Simulation summary

According to TPSS, rhombohedral NbW [R-3m] (remark: doubtful: it includes the strain energy of another functional's geometry) has an E_form of 0.46 eV atom⁻¹.
At the PW91 level, rhombohedral Li2TaNbS6 [R3] shows an E_form of -0.96 eV atom⁻¹.
According to DFT-PBEsol, cubic IrPt [Pm-3m] has an E_form of 0.42 eV atom⁻¹.
At the MACE-MPA-0 (machine-learned potential) level, pyrochlore lutetium hafnate shows an E_form of -3.73 eV atom⁻¹.
At the DFT-PBE level, tetragonal HfTaCN [P4/mmm] shows an E_form of -1.12 eV atom⁻¹.
According to r2SCAN+rVV10, trigonal Hf3Ta2Se8Te2 [P3m1] (remark: doubtful: it includes the strain energy of another functional's geometry) has an E_form of -1.12 eV atom⁻¹.
According to DFT (LDA), cubic ordered Mg0.75Zn0.25O [Pm-3m] (remark: doubtful: it includes the strain energy of another functional's geometry) has an E_form of -2.80 eV atom⁻¹.
According to DFT-PBE, orthorhombic HfNbTi2Si4 [Pmmm] has an E_form of -0.45 eV atom⁻¹.
At the SevenNet-0 (machine-learned potential) level, orthorhombic SrRuPt [Imma] shows an E_form of -0.28 eV atom⁻¹.
According to PET-MAD-S 1.6 (machine-learned potential), orthorhombic Ti2TaVSi8 [C222] has an E_form of -0.49 eV atom⁻¹.
According to SevenNet-0 (machine-learned potential), SnSiO4 [Cc] has an E_form of -2.07 eV atom⁻¹.
At the rSCAN level, triclinic ZrTiSi2O8 [P1] (remark: doubtful: it includes the strain energy of another functional's geometry) shows an E_form of -3.19 eV atom⁻¹.
According to rev-vdW-DF2, monoclinic W2MoGe2Si4 [Cm] (remark: doubtful: it includes the strain energy of another functional's geometry) has an E_form of -0.15 eV atom⁻¹.
According to r2SCAN+rVV10, trigonal PbSn2SSe2 [P3m1] has an E_form of -0.53 eV atom⁻¹.
At the DFT-PBEsol level, tetragonal Sr2HfSnO6 [I4/m] (remark: doubtful: it includes the strain energy of another functional's geometry) shows an E_form of -2.87 eV atom⁻¹.
At the DFT (LDA) level, cubic MgZnAl4O8 [F-43m] (remark: doubtful: it includes the strain energy of another functional's geometry) shows an E_form of -3.12 eV atom⁻¹.